Calculated properties

At the HSE06 on r2SCAN geometries level, an O atom (bonded to 2 In and 1 Ga at 1.88 to 2.18 Å) in amorphous oxide with a metal composition of In:Ga:Zn = 2:2:1 (quenched sample no. 1, free of defects) (remark: such values missed their lab check; a learned potential made the glass) shows a quadrupole coupling C_Q of ¹⁷O of 5.22 MHz. At the r2SCAN+rVV10 level, the reaction Si-N + HF → Si-F + H-N of one molecule with one Si-N bond in glassy Si₂N₂O (one representative 1.75 Å bond, attacked Si coordinated by 2 O and 2 N, leaving N by 3 Si at 131° and 132° to that bond) (remark: not checked against measurements; a learned potential made the glass) shows an energy of the molecule beside the bond before it reacts (relative to the free gas and the empty glass) of -0.38 eV. According to DD-r2SCAN, the complex formed by F in an interstitial position and a substitutional Al dopant in Si (lowest formation energy configuration for each q) has a lowest principal value of the elastic dipole (positive if it expands the crystal) (charge 0) of 7.6 eV, a middle principal value of the elastic dipole (positive if it expands the crystal) (charge 0) of 7.6 eV and a highest principal value of the elastic dipole (positive if it expands the crystal) (charge 0) of 16.9 eV. According to RPBE, interstitial F at the metastable form of the Σ5 (310)[001] symmetric tilt grain boundary in θ-CuAl2 (solute coverage of one atom per 0.91 nm²) (remark: not checked against measurements) has a Rice-Wang change in the work of separation per solute atom (negative if embrittling) (solute left where the cleavage finds it) of -0.64 eV. At the RPBE on rescaled rev-vdW-DF2 geometries level, the H_Co defect 3.8 Å beneath the Si-terminated (111) surface of CoSi₂ (H sits at the side of the vacancy, whose formation is included) (remark: the same calculation in rev-vdW-DF2 missed its lab check on pure metals; the thin clean slab is slightly more stable with its upper planes slid) shows a substitution energy (H taken from gaseous ½ H2, Co returned to ferromagnetic solid Co) of 2.65 eV. According to optB88-vdW//rev-vdW-DF2, scission of surface-bound Ru(C₂H₄)F₄ into surface-bound RuF₄ and C₂H₄ on Ru(0001) (remark: this method puts whole depositions too far uphill) has a reaction energy (each species adsorbed separately) of -0.13 eV. According to PBEsol + Boltzmann transport with a constant relaxation time, the titanium phosphide Ti₄P₃ (No. 220) (r2SCAN lattice parameters and atomic positions) (remark: the same calculation in r2SCAN missed its lab check on Hall coefficients for a constant mean free path) has an ordinary weak-field Hall coefficient at 295 K (negative if electron-like) of -2.06 ×10⁻¹⁰ m³/C. At the ωB97M-V/C-PCM//B3LYP-D4 with no outer waters and a literature proton hydration energy level, the deprotonation of [MoO₂Cl₂(H₂O)₂] to [MoO₂Cl₂(OH)(H₂O)]⁻ and H⁺ in aqueous solution (remark: the same calculation in ωB97M-V/SMD missed its lab check) shows a pKa at 25 °C of -2.8.